| formula | space group | system | theory | result |
|---|---|---|---|---|
| cubic LiMgPdAu | F-43m, no. 216 | - | optB86b-vdW | electronic density of states near the Fermi level (within about 0.2 eV) 0.326 states/eV per atom; average Fermi velocity 8.450 10⁵ m/s; second-order elastic constant C11 85.21 GPa; second-order elastic constant C12 93.30 GPa; second-order elastic constant C44 46.24 GPa |
| monoclinic W₄S₇Te | Cm, no. 8 | +1.6% uniaxial strain along [100] | GFN1-xTB (tight binding) | mh* (harmonic average over directions) 0.632 m_0; strain energy per atom 2.497 meV atom⁻¹; uniaxial normal stress (compression negative) 2.822 GPa |